Calculated properties

Calculations on the Sc3NiGa3Ge2 (10-10) surface (space group P-62m, no. 189) (5.7 Å film) with LDA yield a computed bandgap energy of 0.0 eV.
With HSE06, we obtain for a neutral H monovacancy (site 2 of 3) in RbCaH6N3 (space group C2/c, no. 15) (44-atom cell, from the pure elements) (remark: doubtful: it includes the strain energy of another functional's geometry) a formation enthalpy of 2.3 eV.
Calculations on a 2D sheet of MnCr2O8 (space group P-3, no. 147) (1 layer) with LDA yield an ionisation energy of 8.6 eV.
Calculations on a neutral B monovacancy (site 1 of 4) in InB4N4P (space group R3m, no. 160) (40-atom cell) with HSE06 yield an electronic density of states near the Fermi level (within about 0.4 eV) of 0.117 states/eV per atom.
With HSE06, we obtain for the (010) surface of Rb2In2As2O (space group C2/m) (6.4 Å film) a surface energy γ of 0.5 J m-2.
With HISS, we obtain for Na2LiPSe4 (space group I-4, no. 82) a computed bandgap energy of 2.8 eV.
Calculations on a substitutional Co impurity at the Rh site (next to 3 Ir and 9 Rh) in IrRh4 (space group R-3m, no. 166) (1 in 28) with r2SCAN yield a unit-cell edge length a of 2.690 Å, a cell length c of 32.93 Å, a mean distance between the dopant and its 12 nearest neighbours of 2.670 Å and an atomic volume change ΔΩ/Ω0 of -0.404 %.
With LDA, we obtain for Mn4FeNi5 (space group C2/m) a net magnetization of 2.0 μB per atom.
Calculations on a neutral Al monovacancy (next to 4 As) in In3Al3P2As4 (space group C222, no. 21) (24-atom cell) with HSE06 yield a computed largest eigenvalue gap in the neighborhood of the Fermi level of 1.325 eV and a computed HOMO-LUMO gap of 0.000 eV.
With GW (G0W0@HSE06), we obtain for CsRbSrSn2S4 (space group Cm) a computed bandgap energy of 2.0 eV.
With PBEsol, we obtain for a neutral N monovacancy in Hf3C2N (space group P-3m1, no. 164) (54-atom cell) an electronic density of states near the Fermi level (within about 0.4 eV) of 0.166 states/eV per atom.
Calculations on the Zr2CoGa (010) surface (space group P21/m, no. 11) (5.6 Å film) with LDA yield an electron work function of 3.8 eV.
Calculations on the ordered Mg0.5Hg0.5Te (110) surface (space group I-42d, no. 122) (11.4 Å film) with HISS yield an electron affinity χ of 3.7 eV.
Calculations on Fe2Co3 (space group R-3m, no. 166) with WC yield a computed bandgap energy of 0.0 eV.
With PBEsol, we obtain for a neutral Se-on-Te antisite (site 3 of 3) in ordered PtS0.5Se0.75Te0.75 (space group Pm, no. 6) (24-atom cell) a mean outward relaxation of the nearest neighbours around the defect of -0.028 Å and a max. displacement of host atoms of 0.079 Å.
Calculations on the TaPtCuZn (110) surface (space group F-43m, no. 216) (13.0 Å film) with PBEsol yield an electronic density of states near the Fermi level (within about 0.2 eV) of 0.605 states/eV per atom.
With HSE06, we obtain for a neutral Se monovacancy (next to 3 Co) in Sr2CoZnO2Se2 (space group Cm, no. 8) (32-atom cell, from the pure elements) (remark: doubtful: it includes the strain energy of another functional's geometry) a formation enthalpy of 4.7 eV.
With HSE06, we obtain for a neutral Cu monovacancy (14-fold site) in Cu3ZnAl2 (space group Imma, no. 74) (24-atom cell) an electronic density of states near the Fermi level (within about 0.4 eV) of 0.151 states/eV per atom.
With SOGGA11, we obtain for neutral B at an interstitial site in Zr3Ti3Ge2P (space group P-62m, no. 189) (27-atom cell) an electronic density of states near the Fermi level (within about 0.4 eV) of 0.539 states/eV per atom.
With sX-LDA, we obtain for Lu substituting for V in rutile VO2 (space group P42/mnm) (1 in 8) a total spin moment ms of the cell of 6 μB and a maximum local spin moment of 1.227 μB.
With r2SCAN+SOC, we obtain for a substitutional Hf impurity at the Ti site in Ti2NbAl9 (space group I4/mmm, no. 139) (1 in 8) an electronic density of states near the Fermi level (within about 0.4 eV) of 0.322 states/eV per atom.
Calculations on a substitutional Zr impurity at the Fe site (next to 4 Fe and 4 Si) in D03 Fe3Si (1 in 24) with PBEsol yield an electronic density of states near the Fermi level (within about 0.4 eV) of 0.825 states/eV per atom, a DOS spin polarization near EF of 13.21 %, a total spin moment ms of the cell of 36.17 μB and a maximum local spin moment of 2.494 μB.
Calculations on the ordered In0.5Ga0.5P (010) surface (space group Cm, no. 8) (10.0 Å film) with mTASK yield an electron affinity χ of 3.4 eV.
Calculations on Nb4CrFeB4 (space group P4/m, no. 83) with PBEsol yield a ΔEf of -0.7 eV atom⁻¹.
With mBEEF, we obtain for a neutral Sn self-interstitial in AgAuSn (space group F-43m, no. 216) (24-atom cell, from the pure elements) (remark: doubtful: it includes the strain energy of another functional's geometry) a formation enthalpy of 1.1 eV.
With vdW-DF, we obtain for the Mg2CuAl (0001) surface (space group P63/mmc, no. 194) (12.6 Å film) an electron work function of 2.4 eV.
With r2SCAN, we obtain for Ag3CuF8 (space group R-3m, no. 166) a maximum local spin moment of 1.085 μB.
With PBEsol, we obtain for a neutral Sn monovacancy (9-fold site) in LaIr6Sn4 (space group P-6m2, no. 187) (33-atom cell, from the pure elements) a formation enthalpy of 1.5 eV.
With SCAN+rVV10, we obtain for the Mg2HgS3 (010) surface (space group Fdd2, no. 43) (12.1 Å film) an ionisation energy of 6.5 eV.
With PBEsol+DMFT, we obtain for Mo3GaB3 (space group Imm2, no. 44) a largest screened d-shell local moment in the paramagnetic phase of 0.094 μB, a largest instantaneous d-shell magnetic moment of 1.727 μB and a ratio of the quasiparticle effective mass to the band mass of 1.087.
Calculations on Cu substituting for Mo in 2H-MoS2 (space group P63/mmc) (25% Cu) with r2SCAN-L (remark: doubtful) yield a total spin moment ms of the cell of 0.128 μB and a maximum local spin moment of 0.034 μB.
With HSE06+D3(BJ), we obtain for a neutral Se monovacancy (site 6 of 6) in BiSb5Se6Te3 (space group P1, no. 1) (30-atom cell, from the pure elements) (remark: doubtful: it includes the strain energy of another functional's geometry) a formation enthalpy of 1.9 eV.